Computed values

| crystal | space group | functional | result |
|---|---|---|---|
| K4GeBr6 | P4/mnc | r²SCAN+rVV10 shifted to the HSE06 gap | refractive index at 589 nm (across c) 1.94; refractive index at 589 nm (along c) 1.98 |
| triclinic Ca(OH)Cl·4H2O | No. 2 | r²SCAN+rVV10 shifted to the HSE06 gap | refractive index at 589 nm (at 43° from b) 1.57; refractive index at 589 nm (at 41° from c) 1.58; refractive index at 589 nm (at 15° from a) 1.59 |
| Tl3TbY2Te6 | C2/m | r²SCAN+rVV10 shifted to the HSE06 gap | refractive index at 589 nm (along b) 3.45; refractive index at 589 nm (along a) 3.45; refractive index at 589 nm (perpendicular to the ab plane) 3.54 |
| orthorhombic KNaMgH4 | No. 63 | r²SCAN shifted to the HSE06 gap | refractive index at 589 nm (along a) 1.76; refractive index at 589 nm (along b) 1.77; refractive index at 589 nm (along c) 1.76 |
| orthorhombic Cs2AuIF8 | No. 71 | r²SCAN shifted to the HSE06 gap | refractive index at 589 nm (along a) 1.50; refractive index at 589 nm (along b) 1.73; refractive index at 589 nm (along c) 1.74 |
| orthorhombic KNiPaO4 | No. 74 | r²SCAN+U shifted to the HSE06 gap | refractive index at 589 nm (along a) 1.88; refractive index at 589 nm (along b) 2.00; refractive index at 589 nm (along c) 1.98 |
| hexagonal LuScO3 | No. 194 | r²SCAN shifted to the HSE06 gap | refractive index at 589 nm (across c) 1.97; refractive index at 589 nm (along c) 1.96 |
| monoclinic Y2Ag2Te3Se | No. 8 | r²SCAN+rVV10 shifted to the HSE06 gap | refractive index at 589 nm (at 13° from c) 3.55; refractive index at 589 nm (at 13° from a) 3.65; refractive index at 589 nm (along b) 3.65 |
| hexagonal CsGdTeS | No. 187 | r²SCAN+rVV10 shifted to the HSE06 gap | refractive index at 589 nm (across c) 2.76; refractive index at 589 nm (along c) 2.52 |
| trigonal NaLiNpF6 | No. 163 | r²SCAN shifted to the HSE06 gap | refractive index at 589 nm (across c) 1.50; refractive index at 589 nm (along c) 1.46 |
| monoclinic PuHCl6 | No. 15 | r²SCAN+rVV10 shifted to the HSE06 gap | refractive index at 589 nm (at 17° from c) 1.93; refractive index at 589 nm (along b) 2.26; refractive index at 589 nm (at 12° from a) 2.31 |
| Ba6Bi3Sb | P21/c | r²SCAN shifted to the HSE06 gap with spin–orbit coupling | refractive index at 589 nm (along b) 3.27; refractive index at 589 nm (at 11° from a) 3.23; refractive index at 589 nm (at 47° from c) 3.46 |
| monoclinic Cs2Tm2HfS6 | No. 12 | r²SCAN+rVV10 shifted to the HSE06 gap | refractive index at 589 nm (perpendicular to the ab plane) 2.22; refractive index at 589 nm (along a) 2.37; refractive index at 589 nm (along b) 2.38 |
| orthorhombic CsHfON | No. 29 | r²SCAN shifted to the HSE06 gap | refractive index at 589 nm (along a) 2.01; refractive index at 589 nm (along b) 2.01; refractive index at 589 nm (along c) 2.04 |
| triclinic C15H13FO2 | No. 2 | r²SCAN+rVV10 shifted to the HSE06 gap | refractive index at 589 nm (at 51° from c) 1.61; refractive index at 589 nm (at 28° from b) 1.88; refractive index at 589 nm (at 41° from a) 1.93 |
| orthorhombic RbTlTiO3 | No. 63 | r²SCAN shifted to the HSE06 gap | refractive index at 589 nm (along a) 2.06; refractive index at 589 nm (along b) 2.06; refractive index at 589 nm (along c) 2.02 |
| orthorhombic Hf2N2Te | No. 71 | r²SCAN shifted to the HSE06 gap | refractive index at 589 nm (along a) 3.56; refractive index at 589 nm (along b) 2.73; refractive index at 589 nm (along c) 3.01 |
| tetragonal Al2SiS | No. 122 | r²SCAN shifted to the HSE06 gap | refractive index at 589 nm (across c) 3.29; refractive index at 589 nm (along c) 3.40 |
| orthorhombic Cs3Sn2Br3Cl4 | No. 71 | r²SCAN+rVV10 shifted to the HSE06 gap | refractive index at 589 nm (along a) 2.20; refractive index at 589 nm (along b) 2.61; refractive index at 589 nm (along c) 2.15 |
| tetragonal LiBe2AlS4 | No. 121 | r²SCAN shifted to the HSE06 gap | refractive index at 589 nm (across c) 2.20; refractive index at 589 nm (along c) 2.21 |
| monoclinic AgC5O3NH4S | No. 5 | r²SCAN+rVV10 shifted to the HSE06 gap | refractive index at 589 nm (at 26° from c) 1.72; refractive index at 589 nm (along b) 1.87; refractive index at 589 nm (at 20° from a) 1.98 |
| rhombohedral Rb3Au3Bi2 | No. 166 | r²SCAN+rVV10 shifted to the HSE06 gap | refractive index at 589 nm (across c) 4.63; refractive index at 589 nm (along c) 4.59 |
| monoclinic TlPr(SeO3)2 | No. 15 | r²SCAN shifted to the HSE06 gap | refractive index at 589 nm (at 23° from c) 1.90; refractive index at 589 nm (at 41° from a) 1.99; refractive index at 589 nm (along b) 2.02 |
| C12H10N2O3 | P-1 | r²SCAN+rVV10 shifted to the HSE06 gap | refractive index at 589 nm (at 44° from a) 1.75; refractive index at 589 nm (at 34° from b) 1.90; refractive index at 589 nm (at 54° from a) 2.11 |
| monoclinic VO3 | No. 12 | r²SCAN+rVV10 shifted to the HSE06 gap | refractive index at 589 nm (along b) 2.08; refractive index at 589 nm (at 27° from a) 2.12; refractive index at 589 nm (at 31° from c) 2.17 |
| monoclinic C5H9Br4FeN2 | No. 4 | r²SCAN+rVV10 shifted to the HSE06 gap | refractive index at 589 nm (at 31° from a) 1.85; refractive index at 589 nm (along b) 1.86; refractive index at 589 nm (at 31° from c) 1.89 |
| monoclinic Rb3Sr2PtO6 | No. 12 | r²SCAN shifted to the HSE06 gap | refractive index at 589 nm (at 51° from a) 0.95; refractive index at 589 nm (along b) 1.79; refractive index at 589 nm (at 33° from c) 1.93 |
| trigonal Bi3SeBr7 | No. 156 | r²SCAN shifted to the HSE06 gap with spin–orbit coupling | refractive index at 589 nm (across c) 3.06; refractive index at 589 nm (along c) 2.80 |
| orthorhombic NaLaTi2O6 | No. 31 | r²SCAN shifted to the HSE06 gap | refractive index at 589 nm (along a) 2.35; refractive index at 589 nm (along b) 2.35; refractive index at 589 nm (along c) 2.33 |
| LiAg2IBr6 | P1 | r²SCAN+rVV10 shifted to the HSE06 gap | refractive index at 589 nm (at 33° from c) 2.90; refractive index at 589 nm (at 60° from c) 2.02; refractive index at 589 nm (at 30° from b) 3.82 |
| rhombohedral Ag3In3SnS8 | No. 166 | r²SCAN shifted to the HSE06 gap | refractive index at 589 nm (across c) 3.04; refractive index at 589 nm (along c) 3.01 |
| hexagonal FrSnP | No. 186 | r²SCAN+rVV10 shifted to the HSE06 gap | refractive index at 589 nm (across c) 3.90; refractive index at 589 nm (along c) 3.17 |